First-principles data

AgCuHgGeS4 in I-4 / r2SCAN / energy relative to competing phases: -1 meV atom⁻¹
BaNdMn2O5 in P4/mmm / r2SCAN / energy relative to competing phases: -41 meV atom⁻¹
Bi3Cd5O12 in P-62m / r2SCAN (remark: with spin-orbit coupling) / energy relative to competing phases: 51 meV atom⁻¹
SiS in Pnma / optB86b-vdW / energy relative to competing phases: 205 meV atom⁻¹ / electronic DOS g(E_F): 0.03 per eV per atom
Ti3Bi in Cmcm / r2SCAN (remark: with spin-orbit coupling) / energy relative to competing phases: 42 meV atom⁻¹
Na3Cu2FeO6 in C2/m / r2SCAN+U / energy relative to competing phases: 31 meV atom⁻¹
MgHf3 in Pm-3m / r2SCAN (remark: with spin-orbit coupling) / energy relative to competing phases: 111 meV atom⁻¹
KSrTa2O6 in P4/mmm / PBEsol / energy relative to competing phases: -3 meV atom⁻¹ / electronic DOS g(E_F): 0.18 per eV per atom
Cu2ZnSiTe2S2 in C2 / r2SCAN+rVV10 (remark: with spin-orbit coupling) / energy relative to competing phases: 51 meV atom⁻¹
orthorhombic Nd2S3 / HSE06+D3 / energy relative to competing phases: -86 meV atom⁻¹
In4SeS5 in P3m1 / r2SCAN+rVV10 / energy relative to competing phases: 24 meV atom⁻¹
BaInBi in Pnma / r2SCAN+rVV10 (remark: with spin-orbit coupling) / energy relative to competing phases: 108 meV atom⁻¹
Mg3IrO6 in R-3 / r2SCAN (remark: with spin-orbit coupling) / energy relative to competing phases: 32 meV atom⁻¹
Fe5Ni3 in Cmmm / r2SCAN / energy relative to competing phases: 49 meV atom⁻¹ / cohesion energy: 4.70 eV/atom / electronic DOS g(E_F): 0.63 per eV per atom
Au2CdSn in Pm / r2SCAN (remark: with spin-orbit coupling) / energy relative to competing phases: 36 meV atom⁻¹
LiGeSbTe3 in Cm / r2SCAN+rVV10 (remark: with spin-orbit coupling) / energy relative to competing phases: 32 meV atom⁻¹